According to non-spin-polarized r²SCAN+rVV10//rev-vdW-DF2 in VASP, the reaction Al(C2H5)F* → Al(C2H5)* + F* on RuAl(110) (remark: the same calculation in rev-vdW-DF2 missed its lab check; these minima needn't be the lowest) has a forward energy barrier measured from the nearest reactant-side minimum along the reaction path of 0.341 eV and a reverse activation barrier from the local minimum immediately after the transition state of 0.032 eV. At the non-spin-polarized r²SCAN+rVV10//rev-vdW-DF2 in VASP level, the breakup of surface-bound Ni(C$_2$H$_5$)Cl into adsorbed NiCl and C$_2$H$_5$ fragments on the (100) face of NiAl (remark: the same calculation in rev-vdW-DF2 missed its lab check; these minima needn't be the lowest) shows a forward energy barrier measured from the nearest reactant-side minimum along the reaction path of 0.578 eV and a reverse activation barrier from the local minimum immediately after the transition state of 0.572 eV. At the non-spin-polarized r²SCAN+rVV10//rev-vdW-DF2 in VASP level, the reaction Al(C2H5)2Cl* → Al(C2H5)2* + Cl* on η2-CuAl(001) (remark: the same calculation in rev-vdW-DF2 missed its lab check; these minima needn't be the lowest) shows a forward energy barrier measured from the nearest reactant-side minimum along the reaction path of 0.738 eV and a reverse activation barrier from the local minimum immediately after the transition state of 0.161 eV. According to non-spin-polarized r²SCAN+rVV10//rev-vdW-DF2 in VASP, the reaction MoO(OH)Cl2* → MoO2Cl2* + H* on tetragonal MoSi2(110) (remark: the same calculation in rev-vdW-DF2 missed its lab check; these minima needn't be the lowest) has a forward energy barrier measured from the nearest reactant-side minimum along the reaction path of 0.976 eV and a reverse activation barrier from the local minimum immediately after the transition state of 0.429 eV.